Crystal  Space group  Case  experiment  Functional  Remark  Result
tetragonal Mo3Ag2Si5  P4/nmm, No. 129  -  -  r²SCAN  -  density 7.46 g/cc
hexagonal Fe3Ni13  P-6m2, No. 187  -  -  r²SCAN  -  maximum on-site magnetic moment 3.15 Bohr magnetons; magnetization 1.24 T; absolute spin polarisation at the Fermi level 64 %; min(E_non-FM) − E_FM 35 meV per magnetic atom
monoclinic HgIn2Te3I2  C2, No. 5  -  -  r2SCAN+rVV10  -  magnetization M 0.00 μB per atom
tetragonal MnFeN2  I-42d, No. 122  -  -  GGA-PBEsol  -  shear modulus μ 52 GPa; Young's modulus E 146 GPa
orthorhombic La2Te3  Pnma, No. 62  -  La2Te3 (I-43d): cohesive energy = 4.76 eV per atom (heats of formation); La2Te3 (Th3P4-defect structure, I-43d): density = 6.6 g/cm³  r2SCAN+rVV10  -  density 6.42 g/cc; atomization energy per atom 5.08 eV per atom
VSi6C6HS2  P3m1  -  -  r²SCAN  -  formation energy -0.39 eV per atom
hexagonal Ni3Pd  P63/mmc, No. 194  -  -  r²SCAN  -  shear modulus μ 70 GPa; Young's modulus E 189 GPa
Mn3Pd  P4/mmm  -  -  r²SCAN  -  atomic volume 14.8 Å³ per atom
ThCN  C2/m  -  -  r²SCAN  -  atomic volume 17.0 Å³ per atom
tetragonal Ag2ZnSiS4  I-4, No. 82  -  Ag2ZnSiS4 (monoclinic, Pc): band gap = 3.28 eV (direct)  HSE06  -  calculated direct band gap 3.02 eV
rhombohedral GaCrMoTe4  R3m, No. 160  -  -  r²SCAN  the magnetic order is undecided  magnetization M 0.43 μB per atom
cubic Li7VAl7Si8  F-43m, No. 216  -  -  r²SCAN  -  atomic volume 17.8 Å³ per atom
BeInAl2SiN5  P1  (10-1) surface  -  r²SCAN  -  surface formation energy 1.81 J/m²
Fe6GaGe  P4/mmm  -  -  r²SCAN  -  density 8.19 g/cc; decomposition energy (negative if stable) 49 meV per atom; atomization energy per atom 4.39 eV per atom; total density of states (TDOS) at E_F 0.54 per eV per atom
tetragonal V4MnNiIrSn  P4/nmm, No. 129  -  -  r²SCAN  -  magnetization M 0.18 μB per atom
K3RuO3  P42/mnm  -  -  r²SCAN  -  formation energy -1.30 eV per atom
monoclinic B3N3I2  Pc, No. 7  -  -  HSE06  -  calculated direct band gap 1.59 eV
AgAlSnS4  Imma  -  -  r²SCAN  -  magnetization M 0.00 μB per atom
rhombohedral CuZn2MnInO5  R3m, No. 160  -  -  r2SCAN+U  -  calculated direct band gap 0.84 eV
(0001) hexagonal MnIr3 surface  P63/mmc, No. 194  -  -  r²SCAN  -  surface formation energy 2.33 J/m²
D03 Fe3Ga  Fm-3m  (211) surface  -  r²SCAN  -  surface formation energy 2.03 J/m²
tetragonal Mo2CrB2  P4/mbm, No. 127  -  -  GGA-PBEsol  -  atomic volume 10.3 Å³ per atom
InTa2N2  Cmc21  -  -  r²SCAN  -  formation energy -1.04 eV per atom
monoclinic Pb2TiO5  Pc, No. 7  -  -  r2SCAN+rVV10  -  atomic volume 12.8 Å³ per atom